DFT results

1. LaPt2Si (space group Cmcm, no. 63), (001) face: DFT (r2SCAN) work function φ 3.52 eV
2. Mn5Co2 (space group C2/m, no. 12), (31-1) face: DFT (r2SCAN) work function φ 4.63 eV
3. Zr2CuGeSi3 (space group Cmcm, no. 63), (150) face: DFT (r2SCAN) work function φ 4.54 eV
4. HfVSi (space group P4/nmm, no. 129), (001) face: DFT (r2SCAN) work function φ 2.94 eV
5. A15 V3Ge (space group Pm-3n), (210) surface: DFT (r2SCAN) work function φ 4.22 eV
6. Cr3Si-type Mo3Si, (111) face: DFT (r2SCAN) work function φ 4.13 eV
7. TiIrSi (space group Pnma, no. 62), (112) face: DFT (r2SCAN) work function φ 4.61 eV
8. NiRh3 (space group I4/mmm, no. 139), (112) face: DFT (r2SCAN) work function φ 4.99 eV
9. MgCoGa (space group Imma, no. 74), (110) face: DFT (r2SCAN) work function φ 3.96 eV
10. TiNiSb (space group F-43m), (100) surface: DFT (r2SCAN) work function φ 4.01 eV
11. YNi4As2 (space group P42/mnm, no. 136), (211) face, without spin polarization: DFT (r2SCAN) work function φ 4.21 eV
12. Mg2Au3Ga (space group P-3m1, no. 164), (10-14) face: DFT (r2SCAN) work function φ 4.23 eV